Computed values

When butanethiol adsorbed on TiN(111):F (one F in each N site of the next layer to grow) (supercell area of 0.93 nm²) is calculated with r2SCAN+rVV10 (remark: not checked against measurements), the non-dissociative adsorption energy (negative if bound) is -0.45 eV.

When a Ti interstitial defect in c-indium oxide is calculated with HSE (remark: a lower state may be missing; less sure for a partly filled d or f shell; the host's gap may be too narrow; this method missed its lab check), the transition level (4+/3+) above E_v is 2.06 eV and the transition level (4+/3+) below E_c is 0.55 eV.

We ran transition-state theory on r2SCAN+rVV10 on the reaction Si-N + H2O → Si-OH + H-N of one molecule with one Si-N bond in Si-rich a-SiN:H with 13 at.% H (Si52N56H16 model) (at one 1.73 Å bond picked as typical, with the attacked Si bonded to 1 H, 2 N and 1 Si, and the leaving N to 3 Si at angles of 108° and 127° to the bond) (remark: not checked against measurements; the glass is a bond-switching model; other bonds change too; the attacked bond doesn't fully break; no tunnelling or back reaction) and found that its log10 per-bond rate (s⁻¹, equilibrated with 1 bar of gas, 400 °C) is -4.9 and its log10 per-bond rate (s⁻¹, equilibrated with 1 bar of gas, 900 °C) is -0.8.

We ran LDA + Kubo-Greenwood on PBEsol geometries on randomly placed interstitial N atoms in CuAl2 [I4/mcm] (6.2 per 100 lattice sites, atoms at rest, averaged over directions) (remark: not checked against measurements) and found that its residual resistivity ρ_0 is 51.7 μΩ·cm and its ρ_res/c (c = defect concentration) is 8.4 μΩ cm per % of sites.

When the reaction cymene* + O* → cyclo[C(CH(CH2)(CH3))CHCHC(CH3)CHCH]* + OH* on Ru(10-15) (cymene: p-cymene) is calculated with optB88-vdW//rev-vdW-DF2 (remark: not checked against measurements), the reaction energy E_rxn, non-interacting separate adsorbates is 0.00 eV.

We ran optB88-vdW//rev-vdW-DF2 on splitting of chemisorbed SiBr2I into adsorbed SiBr2 and an iodine adatom on Si-terminated MoSi2(112) with the tetragonal structure (remark: not checked against measurements) and found that its reaction energy E_rxn, non-interacting separate adsorbates is -0.38 eV.

We ran PBEsol on HSE06 geometries on the model's 64 Si atoms bonded to four C in the 4H-SiC in a stack of SiO2/4H-SiC(1-100) (remark: atoms' shifts narrowly missed their lab check; one small model of the interface; the frozen core made Si's shifts 12% too large in test molecules) and found that its mean initial-state Si 2p binding-energy shift (relative to the mean line inside the 4H-SiC) is -0.02 eV, its lowest initial-state Si 2p binding-energy shift (relative to the mean line inside the 4H-SiC) is -0.38 eV and its highest initial-state Si 2p binding-energy shift (relative to the mean line inside the 4H-SiC) is 0.22 eV.

We ran PBE0-D3(BJ)//ωB97X-D3(BJ) on the gas-phase dissociative electron attachment e⁻ + RhCp(C4H6) → Rh(C4H6) + Cp⁻ (ligand: butadiene) (remark: not checked against measurements) and found that its reaction threshold energy from thermochemistry at 0 K is 2.59 eV.

We ran HSE on a Ta interstitial defect in sapphire (alumina) (remark: the guest may have taken a host atom's site) and found that its nearest-neighbour Ta–O distance, charge state +5 is 1.85 Å and its nearest-neighbour Ta–O distance, charge state +4 is 1.86 Å.

We ran GGA-PBEsol on an isolated V atom on a single MoS2 layer (remark: the same calculation in r2SCAN+rVV10 missed its lab check on metal adatoms) and found that its adsorption energy relative to the free atom (negative = bound) is -2.917 eV.

When the etch step (*O)SiF3 + HF(g) → *OH + SiF4(g) (HF breaking the last Si-O back bond; once the site has reacted with 1 HF) on (0001) face of alpha-quartz SiO2 bearing 9.7 fluorine atoms per square nanometer (in-plane cell area of 1.44 nm²) is calculated with transition-state theory on RPBE//r2SCAN+rVV10 (remark: r2SCAN+rVV10 missed its lab check on barriers), the log10 of the rate of passage through the TS in s⁻¹ per free site from the gas-phase reactant at 1 Torr and 25 °C is -19.7, the log10 of the rate of passage through the TS in s⁻¹ per free site from the gas-phase reactant at 1 Torr and 250 °C is -10.4 and the log10 of the rate of passage through the TS in s⁻¹ per free site from the gas-phase reactant at 1 Torr and 600 °C is -5.5.

When a pair made of C on the O site and Si on the Hf site in monoclinic hafnium oxide [P21/c, monoclinic] (defect charge +1, S = 1/2, O position (4 × Hf, d_avg = 2.20 Å), ~C1 point symmetry) is calculated with DD-PBE0 on HSE06 geometries (remark: this charge is never the stable one), the total carbon spin population is 0.73 electrons, the total hafnium spin population is 0.04 electrons, the total oxygen spin population is 0.21 electrons and the total silicon spin population is 0.02 electrons.